Computed values

Task: estimate the DFT (PBEsol) result for the (110) surface of TaNbSe8 (space group P422) (12.5 Å film).
Answer: WF 4.04 eV

Q: What does r2SCAN+rVV10 give for a (110) slab of orthorhombic tridymite (silicon dioxide) (space group C222$_1$) (slab thickness = 13.2 Å)?
A: The E$_{vac}$ − E$_{CBM}$ is 4.70 eV.
Measurements on SiO2 (amorphous) find an electron affinity of 0.9 eV (300 K, approximate).

Q: What does DFT (PBEsol) give for the Na$_3$Cu$_2$F$_5$ (110) surface (space group I4/mmm) (slab thickness = 4.8 Å)?
A: The ionization potential (IP) is 4.10 eV.

Task: estimate the DFT (PBEsol) result for Cl substituting for O (site 3 of 3) in Ta2O5 (space group Cmmm) (under +1.5% of biaxial strain in the (001) plane, 1 in 20) (remark: doubtful).
Answer: net magnetic moment of the simulation cell (spin only) 0.005 Bohr magnetons and maximum site-projected spin moment 0.001 Bohr magnetons

Task: estimate the DFT (PBE) result for a neutral Ta vacancy in M'-YTaO4 (space group P2/c) (24-atom cell) (remark: doubtful).
Answer: net magnetic moment of the simulation cell (spin only) 3.083 Bohr magnetons and maximum site-projected spin moment 0.890 Bohr magnetons

Task: estimate the DFT (PBE) result for the (0001) surface of 4H-Ge (space group P63/mmc) (13.4 Å film, hydrogen-capped).
Answer: ionization potential (IP) 4.36 eV

Task: estimate the HSEsol result for a nanosheet of ScSbSe$_2$Te (space group R3m) (N = 3 layers) (remark: doubtful).
Answer: WF 6.47 eV

Q: What does CHGNet 0.3.0+D3(BJ) (machine-learned potential) give for the (100) surface of MgZnO2 (space group Pmn21) (9.9 Å film)?
A: The surface energy per unit area is 1.33 J/m2.

Task: estimate the DFT (PBEsol) result for GeSn$_4$SiN$_8$ (space group Pm).
Answer: average volume per atom 14.7 A^3/atom

Q: What does DFT (r2SCAN) give for cubic spinel zinc indate?
A: The VRH shear modulus G is 64.42 GPa, the isotropic Young's modulus in the Voigt–Reuss–Hill (VRH) scheme is 170.0 GPa, the c$_{11}$ is 224.1 GPa, the c$_{12}$ is 123.5 GPa, the c$_{44}$ is 76.03 GPa and the Voigt-Reuss-Hill Poisson ratio ν$_{VRH}$ is 0.320.

Q: What does B3LYP give for In$_5$P$_4$Sb (space group I$\bar{4}$m2)?
A: The calculated largest energy gap near the Fermi level is 1.012 eV and the calculated energy gap between occupied and unoccupied states is 1.012 eV.

Task: estimate the DFT (LDA) result for the iridium (110) surface (slab thickness = 8.2 Å).
Answer: WF 5.32 eV
When it is measured, the work function is 5.42 eV (fcc, single crystal, (110) face, field emission retarding potential).

Task: estimate the r2SCAN+rVV10 result for CrReO$_6$ (space group P2$_1$/m) (remark: doubtful: it includes the strain energy of another functional's geometry).
Answer: heat of formation -1.50 eV per atom

Task: estimate the MACE-MPA-0 (machine-learned potential) result for the neutral oxygen interstitial (O$_\text{i}$) in Y$_2$PtZn (space group P4/mmm) (32 atoms per supercell, pure elements as reference).
Answer: defect formation enthalpy ΔH$_f$ -4.31 eV

Task: estimate the DFT (PBEsol) result for the InGa$_5$As$_6$ (10$\bar{1}$0) surface (space group P31m) (slab thickness = 12.1 Å).
Answer: ionization potential (IP) 5.08 eV

Task: estimate the PW91 result for the molybdenum tetraboride (110) surface (space group Immm) (slab thickness = 10.2 Å).
Answer: electronic density of states near the Fermi level (within about 0.2 eV) 0.247 states/eV per atom

Task: estimate the vdW-DF-cx result for a sheet of W2MoS6 (space group Cm) (1 layer).
Answer: ionization potential (IP) 5.97 eV

Task: estimate the DFT (PBE) result for the Ge$_2$STe (010) surface (space group Cm) (slab thickness = 8.1 Å).
Answer: E$_{vac}$ − E$_{CBM}$ 4.00 eV

Q: What does SevenNet-0 (machine-learned potential) give for the VNbS$_4$ (100) surface (space group Cmmm) (slab thickness = 8.2 Å)?
A: The surface energy per unit area is 0.10 J/m2.

Q: What does rev-vdW-DF2 give for a nanosheet of CrTaSe$_4$ (space group Pmn2$_1$) (1L)?
A: The average distance from each atom to its closest neighbor is 2.519 Å, the z$_{max}$ − z$_{min}$ of the atomic positions is 3.218 Å, the cell parameter a is 3.487 Å and the b-axis length is 5.953 Å.

Task: estimate the DFT (PBE) result for In substituting for Zn (site 5 of 6) in CdZn3O4 (space group Cm) (1 in 12).
Answer: substitution energy E$_{sub}$ 0.20 eV

Task: estimate the DFT (PBE) result for a (10$\bar{1}$0) slab of niccolite (nickel arsenide) (slab thickness = 12.6 Å).
Answer: average distance from each atom to its closest neighbor 2.410 Å, film thickness t from the outermost nuclear positions 11.30 Å and smallest interatomic separation 2.382 Å

Q: What does PBE+D3(BJ) give for a nanosheet of LiO$_4$I (space group I4$_1$/a) (N = 4 layers)?
A: The average distance from each atom to its closest neighbor is 1.837 Å, the z$_{max}$ − z$_{min}$ of the atomic positions is 11.18 Å and the average layer-to-layer distance is 3.010 Å.

Q: What does DFT (PBE) give for the NbV (010) surface (space group Cmmm) (slab thickness = 13.9 Å)?
A: The electronic density of states near the Fermi level (within about 0.2 eV) is 1.445 states/eV per atom.